Computed values

formula, symmetry, system, theory, remark, result
Ca1 Co2 Sb1 Si1, "I4mm, #107", ε_biax = +1.2% in the (001) plane, PBEsol, without LO-TO splitting, highest phonon wavenumber at q = 0 (without LO–TO splitting) 386 cm-1
Sr2SI2, R-3m, -, HSE06+D3, -, volume 37.6 Å³ per atom
Rh2 Ti1 W3, "Fmm2, #42", -, PBEsol, -, ΔEf -0.01 eV/atom
Ca1 Cu2 Sn1, "P4/mmm, #123", -, vdW-DF3-opt2, -, calculated energy gap 0.00 eV